At the DFT-PBEsol level, potassium aluminate (P6$_3$/mmc) shows a calculated band gap of 4.6 eV. At the PBEsol+DMFT level, Ga1 Na1 Rh1 (P4/nmm) shows a largest lasting moment of a d shell in the paramagnet of 0.015 μB, a largest instantaneous moment of a d shell of 1.129 μB and a mass enhancement of the quasiparticles of 1.051. According to DFT-PBEsol, TiV2Au (F-43m) has a lowest optical phonon at the zone centre (negative if imaginary) of 176.2 cm⁻¹, an electron-phonon coupling constant λ of 0.522 and an electrons' mean free path at 300 K of 2.128 nm. According to DFT-HSE06, Al1 Bi2 O6 Sc1 (R3) ((0001) plane strained biaxially by -0.75%) has a calculated smallest direct gap of 4.135 eV. According to DFT-r2SCAN, B6 Mg1 Sc2 (P6/mmm) has a lattice constant a of 5.405 Å, a lattice constant c of 3.518 Å, a density of 3.341 g/cm³ and a mean distance to the nearest neighbour of 2.029 Å. According to SevenNet-0 (machine-learned potential), Ag1 Al1 S1 Se1 (P3m1) (remark: without LO-TO splitting) has a highest zone-center phonon frequency of 404 cm-1. According to rev-vdW-DF2, NbAuAl (P-6m2) has a volume of 17 Å³/atom. At the B1WC level, InBPSb (R3m) shows a calculated band gap of 1.2 eV.